Simulation summary

Q: What does PBEsol give for P substituting for Si (next to 4 Si) in SnSi3 in P-3m1 (1 in 24)?
A: The cell parameter a is 4.022 Å, the lattice parameter c is 13.24 Å, the average distance from the dopant site to its 4 nearest neighbors is 2.394 Å and the change in average atomic volume is -0.270 %.

Q: What does r²SCAN+rVV10 give for the (11-20) facet of Zr2InC MAX phase (5.0 Å thick film)?
A: The workfunction is 3.6 eV.

Q: What does LDA give for the (111) facet of L12 Fe3Ge (6.3 Å thick film) (remark: doubtful: it includes the strain energy of another functional's geometry)?
A: The surface energy σ is 2.1 J m⁻².

Task: estimate the PET-MAD-S 1.6 (machine-learned potential) result for a neutral vacancy on the As sublattice (VAs) (next to 3 Co, 1 Ni and 6 Si) in CoNiSi2As2 in No. 160 (relative to the pure elements, supercell of 24 atoms).
Answer: E_form 0.4 eV

Task: estimate the PBE+D3(BJ) result for In substituting for Sn (site 1 of 2) in MgZnSn4O10 in Amm2 (1 in 12) (remark: doubtful: it includes the strain energy of another functional's geometry).
Answer: energy of substitution 1.7 eV

Q: What does PBE give for ordered W0.25Mo0.75N in No. 164 (remark: doubtful: it includes the strain energy of another functional's geometry)?
A: The formation energy per atom is -0.4 eV per atom.

Task: estimate the SevenNet-0 (machine-learned potential) result for GaB2Al3As6 in No. 157.
Answer: Voigt–Reuss–Hill shear modulus 31.58 GPa, Young's modulus (Voigt–Reuss–Hill average) 82.90 GPa, highest Γ-point phonon frequency of the simulation cell 558.7 cm-1 and alloy formation enthalpy from the P3m1 parent compounds GaAlAs2 and BAlAs2 6.698 meV per atom

Q: What does PET-MAD-S 1.6+D3(BJ) (machine-learned potential) give for a sheet of alpha-TiNI in Pmmn (1 layer)?
A: The formation energy per atom is -1.5 eV per atom.

Q: What does r2SCAN give for a neutral Cd vacancy in Na2CdPb in F-43m (32-atom cell)?
A: The average outward displacement of the defect's nearest neighbors is -0.239 Å and the largest host-atom relaxation distance is 0.476 Å.

Task: estimate the PBE result for HgGeSb2 in R3m (remark: doubtful: it includes the strain energy of another functional's geometry).
Answer: formation energy per atom 0.2 eV per atom

Task: estimate the AM05 result for the (100) surface of CuZnAl4 in I422 (12.4 Å film).
Answer: surface energy σ 1.4 J m⁻²

Q: What does PBEsol give for Sn on the Tl site (SnTl) (site 2 of 3) in Th3Tl5 in No. 63 (1 in every 20 substituted)?
A: The density of states within about 0.4 eV of the Fermi energy is 0.632 states/eV per atom.

Q: What does PBEsol give for L12 AgPt3 in No. 221?
A: The density of states within about 0.4 eV of the Fermi energy is 0.870 states/eV per atom, the Voigt–Reuss–Hill shear modulus is 74.86 GPa, the Young's modulus (Voigt–Reuss–Hill average) is 203.5 GPa, the mixing energy relative to Pt and Ag in the Fm-3m structure is 27.64 meV per atom, the ν (Hill average) is 0.359 and the longitudinal wave velocity of the polycrystalline aggregate is 4.254 km/s.

Q: What does PBE give for Mo3VS8 in No. 25 (remark: doubtful: it includes the strain energy of another functional's geometry)?
A: The formation energy per atom is -0.9 eV per atom.

Q: What does WC give for the (001) facet of CoCu in No. 10 (18.2 Å thick film) (remark: doubtful: it includes the strain energy of another functional's geometry)?
A: The surface energy σ is 2.3 J m⁻².

Q: What does PBE give for VWGe2Si2 in No. 65?
A: The formation energy per atom is -0.2 eV per atom.